Computed values

According to WC, EuMgZnAl [F-43m] (at 1.5 GPa) has a net spin moment of 1.72 μ_B/atom.

According to r²SCAN+rVV10, cubic MnZrF6 [Fm-3m, No. 225] ((001)-plane biaxial strain: +1%, cell clamped out of plane) has a net spin moment of 0.62 μ_B/atom.

At the rev-vdW-DF2 level, B2 CoFe shows a net spin moment of 2.24 μ_B/atom. When CoFe (Pm-3m) is measured, the saturation moment per atom is 2.35 μB (CuZn type, 0 K, ordered state).

According to PBEsol, LaCo2SbAs [Fmm2, No. 42] has a net spin moment of 0.32 μ_B/atom.

According to HSE12s, FeGa2S4 [P-42m, No. 111] (at the lattice parameters of FeGa2Se4) has a net spin moment of 0.57 μ_B/atom.

At the PBEsol+SOC level, Nb2Co3Ni3 [C222, No. 21] shows a net spin moment of 0.25 μ_B/atom.

According to PBEsol, Mn2RhB2 [Cmmm, No. 65] (shear strain of +3% between the [010] and [001] directions) has a net spin moment of 0.76 μ_B/atom.

According to LDA (VWN), GdAlO3 [R-3c, No. 167] has a net spin moment of 1.40 μ_B/atom.

At the HSE06 level, KNdSe2 [R-3m, No. 166] shows a net spin moment of 0.75 μ_B/atom.

At the MS-PBEl level, LuTi2Co3 [P4/mmm, No. 123] shows a net spin moment of 0.37 μ_B/atom.

At the AM05 level, Ni2CuGa [P4/mmm, No. 123] (at the lattice parameters of Pt2CuGa) shows a net spin moment of 0.00 μ_B/atom.

At the r2SCAN level, Ru4CoNi5 [P2/m, No. 10] shows a net spin moment of 0.62 μ_B/atom.

According to r2SCAN, Sr2CoCu [R3m, No. 160] (remark: doubtful: the cell isn't fully relaxed) has a net spin moment of 0.46 μ_B/atom.

According to PBEsol+SOC, anti-ThCr2Si2-type Gd2BiO2 (under uniaxial strain of -0.5% in the [001] direction) has a net spin moment of 2.77 μ_B/atom.

According to TM, Ti2CuAl3 [R-3m, No. 166] has a net spin moment of 0.13 μ_B/atom.

According to r2SCAN, TaFeNiAl [I-4m2] has a net spin moment of 0.50 μ_B/atom.

According to HSE06, SnVS3Se [P3m1] (on the lattice of SnTaS3Se) has a net spin moment of 0.17 μ_B/atom.

According to OFR2, MnNi5 [P-6m2, No. 187] has a net spin moment of 0.78 μ_B/atom.

At the PBEsol level, ErCoCu [Imma] shows a net spin moment of 1.05 μ_B/atom.

According to BLYP, MnFe2Co3 [P4/mmm, No. 123] ((110)-plane biaxial strain: +2.4%, cell clamped out of plane) has a net spin moment of 2.30 μ_B/atom.

At the r²SCAN+rVV10 level, MnBeZn2O4 [I-42m, No. 121] (under uniaxial strain of -2.4% in the [110] direction) shows a net spin moment of 0.62 μ_B/atom.

According to PBEsol, TiPt2Se4Te2 [P-3m1, No. 164] (under uniaxial strain of -1% in the [11-20] direction) has a net spin moment of 0.00 μ_B/atom.

At the r²SCAN+rVV10 level, Mg3VO4 [P2/c, No. 13] ((100)-plane biaxial strain: -3.6%, cell clamped out of plane) shows a net spin moment of 0.00 μ_B/atom.

At the MGGAC level, corundum V2O3 [R-3c] (-3% biaxial strain in the (10-10) plane) shows a net spin moment of 0.80 μ_B/atom.

At the r2SCAN level, RhCo3Zn4 [P4/mmm, No. 123] (at the lattice parameters of RhPt3Zn4) shows a net spin moment of 0.55 μ_B/atom.

At the OFR2 level, Heusler ScCo2Sn shows a net spin moment of 0.26 μ_B/atom. Experiment gives it a saturation moment per atom of 0.255 μB (at 4.2 or 5 K).

According to r²SCAN+rVV10, RuNO2F6 [Cmmm, No. 65] (at p = 3 GPa) has a net spin moment of 0.30 μ_B/atom.

At the WC level, CoNi2 [Fmmm, No. 69] shows a net spin moment of 0.96 μ_B/atom.

At the vdW-DF2 level, Mn6Se4TeS [Cm, No. 8] shows a net spin moment of 2.41 μ_B/atom.

According to PBEsol, ScSbNi2O6 [R3, No. 146] (under biaxial strain of -0.5% in the (11-20) plane) (remark: not the ground state) has a net spin moment of 0.40 μ_B/atom.

At the HSE06 level, Nb2MoCo [P4/mmm, No. 123] shows a net spin moment of 0.35 μ_B/atom.

At the HSE06 level, D022 VPd3 [I4/mmm, No. 139] (under biaxial strain of -1% in the (001) plane) (remark: doubtful: the run may have ended in a false, metastable or unconverged electronic or spin state) shows a net spin moment of 0.29 μ_B/atom.